First-principles data

We ran vdW-DF2 on a (100)-oriented surface of orthorhombic Zr$_3$SnN in Cmcm, orthorhombic (6.9 Å thick film) (remark: doubtful: it includes the strain energy of another functional's geometry) and found that its surface energy γ is 1.49 J m-2.
When neutral interstitial Li in orthorhombic Ga$_4$N$_3$P in Pmn2$_1$, orthorhombic (supercell size: 32 atoms, reference: pure elements) is calculated with DFT (PBEsol), the ΔE$_f$ is 1.27 eV.